r2SCAN meta-GGA predicts that TaW (Fd-3m) has a real dielectric function ε1(633 nm) of -0.65.

r2SCAN meta-GGA predicts that Ir2MgSi (P4/mmm, tetragonal) has a real dielectric function ε1(633 nm) of 0.07.

r2SCAN meta-GGA gives primitive tetragonal Rh4DyB4 a real dielectric function ε1(633 nm) of -0.27.

r2SCAN meta-GGA gives eta-carbide-type Cu3Ti3O a real dielectric function ε1(633 nm) of -1.9.

r2SCAN meta-GGA gives Ga4Co5Ge (P4/mmm, tetragonal) a real dielectric function ε1(633 nm) of 2.2.